[PBEsol] Cu4Zn3 [Immm]: softest optical mode frequency at q = 0 (negative if unstable) = 70.88 cm^-1
[r2SCAN] ScAgIn₂ [Fm3̄m, no. 225]: softest optical mode frequency at q = 0 (negative if unstable) = 82.33 cm^-1